Simulation summary

Formula	System	Method	Remark	Initial-state Zn 1s core-level shift (CLS) from the mean Zn binding energy in the defect-free film [eV]	Initial-state ΔBE(Zn 1s) vs. the same atom without the defect [eV]
amorphous InGaZnO4 cooled from the melt at 3 K/ps	Zn atom (bonded to 5 O; 3.43 Å from the defect) at an O vacancy (charge 0; the missing O was bonded to 2 In and 1 Ga; nearest metals Ga at 1.6 Å, In at 1.8 Å, In at 2.4 Å, Ga at 3.3 Å and Zn at 3.4 Å)	r²SCAN	not checked against measurements; a learned potential made the glass; with the core hole its sign may differ	0.45	0.07